Calculated properties

| compound | space group | case | experiment | functional | remark | result |
|---|---|---|---|---|---|---|
| Gd2BiO2 | I4/mmm | -0.5% uniaxial strain along [001] | - | BEEF-vdW | - | average DOS within approximately ±0.2 eV of the Fermi level 0.159 states/eV per atom; degree of spin polarisation around E$_F$ -16.58 %; largest local magnetic moment (spin contribution) 6.743 Bohr magnetons; energy relative to the unstrained structure 0.251 meV/atom; tension-positive uniaxial stress -0.428 GPa |
| TiIrP | F-43m | - | - | DFT-PBEsol | - | directionally averaged hole effective mass (harmonic mean) 0.500 m₀; arithmetic mean of the Voigt and Reuss shear moduli 71.24 GPa; VRH Young's modulus 191.4 GPa; C$_{11}$ 267.6 GPa; C$_{12}$ 170.8 GPa |
| rhombohedral Sn4SSeTe2 | R-3m | - | - | DFT (LDA) | - | enthalpy of formation -0.33 eV/atom |
| rhombohedral GeSb$_2$S$_4$ | No. 166 | under biaxial strain of -2% in the (0001) plane | - | rVV10 | without LO-TO splitting | ω$_{max}$(Γ) 285 cm-1 |
| trigonal Ta$_2$WMoSe$_8$ | No. 156 | - | - | DFT-HSE06 | - | calculated bandgap 0.00 eV |
| monoclinic Al$_4$N$_3$P | No. 8 | - | - | r2SCAN-L | - | calculated min. direct gap 0.460 eV |
| cubic CH$_4$ | No. 217 | - | - | r2SCAN+D3(BJ) | doubtful: two programs disagree under rVV10 | cell volume per atom 9.2 Å³/atom |
| hexagonal YZrNi$_4$Ga$_2$ | No. 187 | - | - | DFT-r2SCAN | - | average DOS within approximately ±0.2 eV of the Fermi level 0.646 states/eV per atom |
| cubic Al$_3$Y | No. 221 | in the unit cell of Mg$_3$Y | - | rev-vdW-DF2 | - | lowest optical phonon frequency at Γ (imaginary shown as negative) 69.19 cm-1 |
| tetragonal Nb$_2$Ru | No. 139 | - | - | HSEsol | - | cell volume per atom 16.0 Å³/atom |
| trigonal InGa$_3$Te$_2$S$_2$ | No. 156 | under +2.25% shear between [1$\bar{1}$00] and [11$\bar{2}$0] | - | DFT-r2SCAN | - | calculated bandgap 0.18 eV |
| hexagonal YTi$_3$ | No. 194 | in the unit cell of YZr$_3$ | - | optB88-vdW | - | calculated bandgap 0.00 eV |
| hexagonal Ba$_3$Y | No. 187 | - | - | HISS | - | lowest optical phonon frequency at Γ (imaginary shown as negative) 18.86 cm-1 |
| Cd3HgS2Se2 | P3m1 | - | - | EV93 | doubtful | mean high-frequency relative permittivity 6.816; static refractive index n(0) averaged over directions 2.611 |
| monoclinic La$_2$Y$_2$PSbBi$_2$ | No. 10 | - | - | DFT (LDA) | - | average DOS within approximately ±0.2 eV of the Fermi level 0.164 states/eV per atom |
| monoclinic Lu$_2$Sn$_2$O$_7$ | No. 12 | - | - | PBEsol+D3(BJ) | - | calculated bandgap 2.46 eV |
| cubic HfScTa$_4$ | No. 216 | - | - | PET-OMat-S (machine-learned potential) | - | C$_{11}$ 90.12 GPa; C$_{12}$ 135.0 GPa; C$_{44}$ 15.04 GPa |
| orthorhombic MnTe | No. 36 | uniaxially strained by +2.4% along [100], zero transverse strain | - | PBEsol+DMFT | - | long-time d-shell moment in the paramagnet (maximum over sites) 4.770 Bohr magnetons; maximum equal-time d-shell moment 4.794 Bohr magnetons |
| orthorhombic Sc$_4$BiSb$_3$ | No. 65 | - | - | AM05 | - | calculated bandgap 0.00 eV |
| tetragonal Ba$_2$CaSbBr$_2$Cl | No. 123 | - | - | DFT-r2SCAN | - | m$_e$* 0.44 m₀ |
| Ti6RhNi | Pm-3 | - | - | MACE-MPA-0 (machine-learned potential) | - | arithmetic mean of the Voigt and Reuss shear moduli 29.77 GPa; VRH Young's modulus 83.10 GPa; C$_{11}$ 160.8 GPa; C$_{12}$ 119.0 GPa; C$_{44}$ 37.70 GPa; Hill-averaged Poisson ratio 0.396 |
| monoclinic LiScBr$_4$ | No. 10 | - | - | DFT (LDA) | - | directionally averaged hole effective mass (harmonic mean) 0.888 m₀ |
| Ni2Si | P-62m | - | Ni2Si (orthorhombic, Pnma): resistivity 25 μΩ cm (approximate) | DFT-PBEsol | - | intrinsic resistivity at 300 K 12.9 micro-ohm cm |
| monoclinic Ag$_4$InSn$_3$Sb$_4$ | No. 6 | - | - | optB88-vdW | doubtful: it includes the strain energy of another functional's geometry | enthalpy of formation 0.10 eV/atom |
| tetragonal Al$_4$NP$_2$Sb | No. 115 | - | - | DFT-r2SCAN | - | cell volume per atom 19.1 Å³/atom |
| tetragonal MgSeO$_4$ | No. 82 | under biaxial strain of +0.75% in the (001) plane | - | DFT-r2SCAN | - | cell parameter a 5.408 Å; unit-cell edge length c 7.644 Å; D$_{calc}$ 2.485 g/cm^3; mean distance to the closest neighbouring atom 1.688 Å; shortest O–neighbor distance in the first coordination shell 1.637 Å; longest O–X distance (X = first-shell neighbor) 1.637 Å |
| monoclinic BaMgSn$_2$Te$_4$ | No. 10 | - | - | mBEEF | - | cell volume per atom 34.0 Å³/atom |
| RaMgPH | P3m1 | -1% biaxial strain in the (0001) plane | - | DFT-r2SCAN | - | cell parameter a 4.423 Å; unit-cell edge length c 5.350 Å; D$_{calc}$ 5.173 g/cm^3; mean distance to the closest neighbouring atom 2.255 Å; shortest Mg–neighbor distance in the first coordination shell 1.902 Å; longest Mg–X distance (X = first-shell neighbor) 1.902 Å |
| rhombohedral ZrTe$_2$ | No. 166 | - | - | rVV10 | - | lowest optical phonon frequency at Γ (imaginary shown as negative) 94.28 cm-1 |
| orthorhombic CaMgTi$_4$O$_8$ | No. 38 | - | - | DFT-HSE06 | doubtful | calculated bandgap 0.81 eV |
| MoIr2Al | P4/mmm | on the lattice of MoNi2Al | - | DFT (LDA) | - | lowest optical phonon frequency at Γ (imaginary shown as negative) 153.7 cm-1 |
| tetragonal TaNbAu$_2$ | No. 123 | - | - | PET-OMat-S (machine-learned potential) | - | C$_{44}$ 112.2 GPa; Hill-averaged Poisson ratio 0.324; longitudinal sound velocity v$_l$ (polycrystalline) 4.202 km/s; transverse elastic wave velocity in the polycrystal 2.143 km/s; θ$_D$ from the mean sound velocity 274.5 K |